* MoW₂O₉ (P-3m1, #164): PET-OMAD-S (machine-learned potential) Θ_D (elastic) 614.1 K
* InAlS3 (R32): LDA Θ_D (elastic) 380.1 K
* K₃AuSi₄ (Pmmn, #59): PET-MAD-S 1.6 (machine-learned potential) Θ_D (elastic) 210.2 K
* Cs₂PbCdBr₃Cl₃ (Pmmm, #47): SevenNet-0 (machine-learned potential) Θ_D (elastic) 144.8 K